DFT results

Calculations on the sulfur–vacancy complex (SN–VGa) in GaN (M_tot = 3 μ_B at q = +1, M_tot = 2 μ_B at q = 0, metastable state at q = 0) with HSE06 + one-dimensional multiphonon theory (remark: the spin is unsure; the carrier changes its orbital on the way; such values missed their lab check badly, and real capture can be far faster) yield a direct multiphonon capture cross-section at 300 K (hole capture at charge 0) of 2e-16 cm², a direct multiphonon capture cross-section at 150 K (hole capture at charge 0) of 1.3e-16 cm², a direct multiphonon capture cross-section at 450 K (hole capture at charge 0) of 3.4e-16 cm², a direct multiphonon capture coefficient at 300 K (hole capture at charge 0) of 2e-09 cm³/s and an activation energy of the capture cross-section near 300 K (hole capture at charge 0) of 0.03 eV.
With HSE06 + one-dimensional multiphonon theory, we obtain for molybdenum on the silicon site (MoSi) in 3C-SiC in F-43m (total magnetization (μB): 0 for q = +2, 1 for q = +1) (remark: other routes probably dominate; such values missed their lab check badly, and real capture can be far faster) a direct multiphonon capture cross-section at 300 K (hole capture at charge +1) of 3.5e-24 cm², a direct multiphonon capture cross-section at 450 K (hole capture at charge +1) of 7.5e-24 cm², a direct multiphonon capture coefficient at 300 K (hole capture at charge +1) of 3.1e-17 cm³/s and an activation energy of the capture cross-section near 300 K (hole capture at charge +1) of 0.05 eV.